Calculated properties

According to MACE-MPA-0 (machine-learned potential), MoWNi6Ga4 (I4/mmm) has a ΔEf of -0.2 eV atom⁻¹.
According to BEEF-vdW, TiNbCN (I41md, #109) (remark: doubtful: it includes the strain energy of another functional's geometry) has a ΔEf of -1.1 eV atom⁻¹.
At the DFT (PBEsol) level, Na3Li2RuO4 (C2, #5) shows a ΔEf of -1.4 eV atom⁻¹.
At the SevenNet-l3i5 (machine-learned potential) level, Ir2Ni10CuAu3 (Pmmm) shows a ΔEf of 0.1 eV atom⁻¹.